{"formula": "HfTi2SiO8", "sg": "Pm", "case": "+1.5% uniaxial strain along [010]", "xc": "GLLB-SC", "electron effective mass [electron masses]": 1.60}
{"formula": "Mg4VN4 (magnesium vanadium nitride)", "sg": "#215", "case": "(110)-plane biaxial strain: +1.2%", "xc": "PET-OMat-S (machine-learned potential)", "volume [Å³ per atom]": 13}